Simulation summary

O vacancy near the SiO2/4H-SiC(1-100) interface, 4.4 Å from interface 1 in a-SiO2, coordinated by 2 Si | TASK (remark: one site in one model; a metastable level in HSE06; the same calculation in HSE06 missed its lab check) | Et − Ev (+2/+1), 4H-SiC 0.85 eV
Si, S-As pair (S(Si)–As(Si)), charge 0, spin 1/2, about Cs symmetry, nucleus: Si with 4 Si at 2.36 to 2.37 Å, 5.87 Å from the atom with the most spin, mean of 2 alike | r2SCAN on HSE06 geometries (remark: the cell is far too small for this state) | ∫(ρ↑ − ρ↓) dV over the atom's Voronoi cell 0.010 electrons
Ir(CH2CHCH2)3(a) → Ir(CH2CHCH2)2(CH2CCH2)(a) + H(a) on the Ir(211) surface with a preadsorbed oxygen density of 7.7 atoms/nm², A = 1.82 nm² | rev-vdW-DF2 (remark: this method missed its lab check on clean surfaces' barriers) | forward barrier Ea,fwd, referenced to the adsorbed reactant 1.18 eV | saddle-point energy with respect to the gaseous reactant -0.97 eV
ferroelectric t-PbZr0.5Ti0.5O3(001) (P4mm) between (001)-oriented nickel plates with no voltage across them, single domain, 17 cation planes ending in PbO, alloy in an ordered configuration, fcc Ni strained to the film's lattice | PBEsol on r2SCAN+rVV10 geometries (remark: the same calculation in r2SCAN+rVV10 missed its lab check; an interface reacted; includes any change in the interface's bonding) | change in electron Schottky barrier height on polarization reversal (P away from minus toward the electrode) 0.17 eV
a-SiOₓ (x = 1.75, Si40O70 model), reaction Si-O + H2 → Si-H + H-O of one molecule with one Si-O bond, single typical site: bond length 1.62 Å, Si under attack with 4 O neighbors, departing O with 2 Si neighbors and a bond angle of 125° | PBE0-D3(BJ) on r2SCAN+rVV10 geometries (remark: not checked against measurements; the glass is a bond-switching model) | reactant complex energy with respect to the isolated molecule and the empty glass 0.37 eV
O2 adsorbed on GaAs(110) carrying a single OH on every top-layer Ga and a single H on every top-layer As, adsorbed as the whole molecule, 0.74 per square nanometre | r2SCAN+rVV10 (remark: not checked against measurements; the surface is metastable, as it has a lower form; a bond of the surface opens) | electronic adsorption energy ΔE_ads, exothermic negative -0.55 eV
rutile TiO2, Ru incorporated on the Ti sublattice, charge +1, spin 3/2, about D2h symmetry, nucleus: Ti with 6 O at 1.90 to 2.00 Å, 3.01 Å from the atom with the most spin, mean of 2 alike | PBEsol on HSE06 geometries (remark: hardly checked against measurements for such a metal) | isotropic part of the ⁴⁷Ti hyperfine tensor -3.92 MHz | axial component of the ⁴⁷Ti hyperfine tensor, (A∥ − a_iso)/2 -0.52 MHz
reaction Si2Cl6* → SiCl2SiCl3* + Cl* on Ni-terminated δ-Ni2Si(100) (axes b < a < c) precovered with 1.9 PF3 per nm², A = 1.05 nm² | optB88-vdW//rev-vdW-DF2 (remark: the same calculation in rev-vdW-DF2 missed its lab check on clean surfaces' barriers; any barrier to entering the layer is left out) | saddle-point energy with respect to the gaseous reactant -0.92 eV
the reaction Zr(CH3O)(MeCp)2(CH3)* → Zr(CH3O)(MeCp)2* + CH3* on Al-terminated D023-ZrAl3(110) | harmonic transition-state theory on RPBE//rev-vdW-DF2 | 300 °C reverse rate constant per site at unit coverages, log10(k/s⁻¹) 0.2 | common logarithm of the reaction probability per molecule striking the surface from the gas at 300 °C -14.4
one-OH-one-H-per-dimer Ge(100)-(2×1) with all OH on the same side of the row, after 1.6 nm⁻² of the OH is displaced by F, removal of one surface atom as GeF2(g), cell area 1.28 nm² | r2SCAN+rVV10 (remark: not checked against measurements; an upper bound) | lowest removal energy found among the sites, with any ligands supplied by the surface 3.53 eV
protonolysis channel of the gas-phase Ti(CH3)Cl3 + HN(CH3)2 reaction leading to Ti(N(CH3)2)Cl3 + CH4 | transition-state theory with Eckart tunneling on CCSD(T)//ωB97X-D3(BJ) (remark: the same calculation in ωB97M-V missed its lab check on rates; its basis overbinds saddles with such heavy atoms, so the barrier is probably too low) | log10 of the bimolecular rate constant in cm³/(molecule·s) at 100 °C (high-pressure limit) -21.2 | log10 of the bimolecular rate constant in cm³/(molecule·s) at 200 °C (high-pressure limit) -20.1 | log10 of the bimolecular rate constant in cm³/(molecule·s) at 300 °C (high-pressure limit) -19.2 | log10 of the bimolecular rate constant in cm³/(molecule·s) at 400 °C (high-pressure limit) -18.5
HfSiO4 [I41/amd], Al on Si's site next to F on O's site, charge +1, spin 1/2, about C1 symmetry, nucleus: Al with 3 O at 1.68 to 1.79 Å and 1 F at 1.73 Å, part of the defect, 1.79 Å from the atom with the most spin | PBEsol on HSE06 geometries | quadrupole coupling constant CQ(²⁷Al) -18.8 MHz | ∫(ρ↑ − ρ↓) dV over the atom's Voronoi cell -0.002 electrons
GaSb [F-43m], under (111)[1-10] shear, all other stress components relaxed | HSE06 on r2SCAN geometries (remark: the same calculation in r2SCAN missed its lab check; a rough estimate, from a coarse k-mesh) | ideal shear strength (estimated at the r2SCAN peak strain) 5.24 GPa
monoclinic HfO2 [P21/c], Lu on Hf's site, charge 0, spin 1/2, about C1 symmetry, nucleus: Lu with 7 O at 2.14 to 2.33 Å, part of the defect, 2.25 Å from the atom with the most spin | HSE (remark: a lower, rearranged state exists; the isotropic part lacks core polarization) | ¹⁷⁵Lu hyperfine eigenvalue with the smallest magnitude -31.0 MHz | principal ¹⁷⁵Lu hyperfine value (middle in size) -32.4 MHz | principal ¹⁷⁵Lu hyperfine value (largest in size) -34.8 MHz
α-Al2O3 [R-3c], C on O's site next to F on O's site, in its lowest form at each charge | DD-r2SCAN (remark: the spin is unsure; the supercell may bias an open shell's anisotropy; not checked against measurements) | lowest principal value of the defect elastic dipole, q = +1, Fermi energy at the valence-band maximum (expansion positive) 4.8 eV | intermediate principal component of the defect elastic dipole in charge state +1, Fermi energy at the valence-band maximum, positive for a defect that expands the host 7.1 eV | highest principal component of the elastic dipole tensor, P_max (charge state +1, Fermi level at the valence band maximum, positive for expansion of the host) 22.5 eV
gaseous As(NH2)(NHtBu)2, name: aminobis(tert-butylamino)arsine | ωB97X-D3(BJ) | Hirshfeld partial charge on arsenic 0.31 e | total Hirshfeld charge of the coordinated NH2 group -0.11 e | Hirshfeld charge on each tert-butylamido ligand -0.11 e
OH-terminated α-cristobalite SiO2(101) with 4.9 OH nm⁻² as single silanols, reaction Sn-O-H* + TiCl4 → Sn-O-TiCl3* + HCl (next cycle's ligand exchange; following O-H* + SnCl4 → O-SnCl3* + HCl and then O-SnCl3* + H2O → O-SnCl2(OH)* + HCl and then O-SnCl2(OH)* + H2O → O-SnCl(OH)2* + HCl and then O-SnCl(OH)2* + H2O → O-Sn(OH)3* + HCl; the grafted Sn is bonded to one O and one OH of the surface), simulation cell of area 1.63 nm² | RPBE//r2SCAN+rVV10 (remark: not checked against measurements; the starting surface has a lower form) | E_ads before reaction (negative = bound) -0.23 eV | reaction energy from separated reactants to separated products 0.24 eV | net energy change from isolated reactants to isolated products at the most favorable site examined 0.19 eV | E(adsorbed products before desorption) − E(separated reactants) 0.19 eV | ΔE_des (gaseous product) 0.05 eV
Co [P63/mmc], under uniaxial strain perpendicular to (0001), in-plane lattice parameters fixed | GGA-PBEsol (remark: past the first instability in PBEsol) | stored elastic energy at 12% elongation 158.2 meV/atom | stored elastic energy at 15% elongation 228.7 meV/atom | stored elastic energy at 18% elongation 304.8 meV/atom | stored elastic energy at 21% elongation 384.3 meV/atom | stored elastic energy at 24% elongation 465.2 meV/atom | stored elastic energy at 27% elongation 546.1 meV/atom
heavily selenium-doped silicon (Fd-3m, 3.12% of sites substituted, 1.5×10²¹ cm⁻³), neutral dopants arranged periodically, fixed undoped r2SCAN cell, without spin-orbit interaction | r²SCAN (remark: not checked against measurements; its carriers are neither clearly free nor bound) | calculated mean energy of the in-gap impurity band above the valence band maximum 0.91 eV | calculated lower edge of the impurity band (IB) in the bandgap relative to EV 0.33 eV | calculated E_max(in-gap impurity band) − Ev 1.15 eV | degree of filling of the impurity band in the forbidden gap 94 % | proportion of the impurity-induced gap states residing on selenium 14 % | projection of the in-gap impurity band onto the atoms adjacent to Se 37 %
gas-phase dissociative electron attachment e⁻ + Ta(vinyl)Cl4 → Ta(vinyl)Cl3 + Cl⁻ | CCSD(T)//ωB97X-D3(BJ) (remark: not checked against measurements) | thermochemical threshold Eth(0 K) 0.24 eV
BN [F-43m], Ti on B's site, charge -1, spin 1, about Td symmetry, nucleus: Ti with 4 N at 1.89 Å, part of the defect and with the most spin | DD-PBE0 on HSE06 geometries (remark: transition-metal guests' couplings missed their lab check; much of the isotropic part may be the PAW potential's error; the orbital term is left out, and may be large) | isotropic part of the ⁴⁷Ti hyperfine tensor 30.5 MHz
single adatom of W on Al(111) with one quarter of its top-layer sites taken by Ag | r2SCAN+rVV10 (remark: not checked against measurements; a lower site may have been missed; the adatom is metastable, as it's lower once it enters or rearranges the surface; functionals disagree on its spin; the added element's arrangement is assumed) | lowest hopping diffusion barrier 0.413 eV | activation barrier for atomic exchange between the adatom and the surface layer 0.429 eV
CH2NHC on Co/Si-terminated CoSi2(110) | rev-vdW-DF2 | d_min(C–Si), adsorbate C to surface Si 1.85 Å | d_min(C–Co), adsorbate C to surface Co 1.86 Å | longest C–N bond in the adsorbed species 1.47 Å | intramolecular N–H bond length of the adsorbed species 1.03 Å | intramolecular C–H bond length of the adsorbed species 1.10 Å
MgSiO3 with an amorphous structure, reaction Si-O + H2 → Si-H + H-O of one molecule with one Si-O bond, at one 1.65 Å bond chosen for a low-energy saddle point, where the Si under attack has 4 O neighbours and the leaving O has 1 Si and 2 Mg, its other bonds lying at 93° and 113° to this one | transition-state theory on r2SCAN+rVV10 (remark: not checked against measurements; a learned potential made the glass; other bonds change too; the highest of 2 saddles; rough, as the saddle's unstable mode wasn't resolved; no tunnelling or back reaction) | log10 of the pre-exponential factor in s⁻¹ at 25 °C, including the zero-point contribution 10.9 | log10 of the pre-exponential factor in s⁻¹ at 400 °C, including the zero-point contribution 11.6 | log10 of the pre-exponential factor in s⁻¹ at 900 °C, including the zero-point contribution 11.7